DFT results

## the product complex of the gas-phase reaction Al(CH3)3 + Si(OCH3)(OSiH3)3 → Al(CH3O)(CH3)2 + Si(CH3)(OSiH3)3, singlet; second reactant: a molecular model of a methoxy group; surface modeled: silica
PBE0-D3(BJ)//ωB97X-D3(BJ) results
remark: not checked against measurements
H_rel (298 K, separated reactants as zero): -115.6 kJ/mol

## O-loss channel forming WF4⁻ in DEA to gaseous WOF4
ωB97M-V//ωB97X-D3(BJ) results
remark: not checked against measurements
0 K thermochemical threshold energy: 4.84 eV

## sulfur substituting for a single silicon atom 0.6 Å beneath the nickel-terminated (100) surface of delta-Ni2Si, shortest axis b, longest axis c, sulfur relaxes out of the lattice site
RPBE on rescaled rev-vdW-DF2 geometries results
remark: the same calculation in rev-vdW-DF2 missed its lab check on pure metals
E_seg (vs. equivalent site 3.5 Å deep, negative when this site is preferred): -2.16 eV

## amorphous-phase InGaZnO4, H on metal at an O vacancy holding two H (charge 0)
HSE06 on r²SCAN geometries results
remark: such values missed their lab check, which had only other elements; a learned potential made the glass; some sites aren't minima in HSE06; some sites include a lasting rearrangement of the glass
mean magnitude of the ²H quadrupolar coupling constant C_Q over 30 sites: 0.065 MHz
²H quadrupole coupling e²qQ/h (C_Q), smallest magnitude among 30 sites: 0.033 MHz
upper end of the range of ²H C_Q magnitudes at 30 sites: 0.105 MHz
site-to-site variation in the absolute ²H quadrupole coupling constant C_Q (1σ, 30 sites): 0.020 MHz
size of the quadrupole coupling C_Q of ²H (mean over the 6 sites where it's bonded to 1 Ga and 1 Zn): 0.079 MHz
size of the quadrupole coupling C_Q of ²H (mean over the 5 sites where it's bonded to 2 In): 0.053 MHz

## RuO(chd) adsorbed on Ru(10-15), chd: 1,3-cyclohexadiene
r²SCAN+rVV10//rev-vdW-DF2 results
remark: the same calculation in rev-vdW-DF2 missed its lab check
reaction energy to form it from solid ruthenium and gaseous CH4, H2O and H2: 4.01 eV

## wurtzite GaN (P63mc), P on N's site, charge +1, spin 1/2, about C1 symmetry, nucleus: Ga with 3 N at 1.93 Å and 1 P at 2.23 Å, 2.23 Å from the atom with the most spin
r²SCAN on HSE06 geometries results
nuclear quadrupole coupling constant (NQCC) of gallium-69: 9.97 MHz
local spin population from Voronoi analysis: -0.002 electrons

## the first transition state in the aqueous oxidation of the Si-Si bond of Si(SiH3)(OH)2-SiH3 (a cluster model of silicon) by H2O2 with F⁻, 3 further explicit waters, etchant at 1 mol/L, its parts already together, multistep oxidation; at this point: Si-O forms and H transfer
B3LYP-D4/C-PCM results
distance between the central Si and the leaving Si: 2.366 Å
imaginary frequency magnitude: 105 cm⁻¹
length of the forming Si–O bond: 2.058 Å
angle θ between the incipient bond and the bond to the leaving group (LG): 85 deg

## zincblende SiGe, boron–vacancy complex (B(Si)–V(Si)), ordered alloy, lowest-energy configuration for each charge state
HSE06 results
remark: the spin is unsure; not checked against measurements
Ω_rel for q = -1 with E_F at the valence-band maximum: -25.3 Å³
relaxation volume in charge state -1 with the Fermi level at the conduction band minimum: -22.5 Å³
min. slope of formation energy vs. (001) biaxial tensile strain across orientational variants of the defect, q = -1, E_F = VBM: 154 meV/%
largest (most positive) strain derivative of the formation energy among defect orientations, (001) biaxial tension, charge state -1, Fermi level at the valence band maximum: 183 meV/%
dE_f/dε for uniaxial stress ∥ [110] (ε > 0 in tension, q = -1, E_F = E_VBM, min. over orientations): 72 meV/%
maximum strain derivative of the defect formation energy over orientations, uniaxial tension along [110], charge state -1, Fermi level at the VBM: 92 meV/%